First-principles data

r²SCAN+rVV10 run on CsS₃ (P1̄) finished: E_f = -0.69 eV atom⁻¹